We ran HSE06 on Cs3SO4Br (space group P-43m) (remark: without LO-TO splitting) and found that its maximum zone-center phonon frequency (no LO-TO splitting) is 1077 1/cm.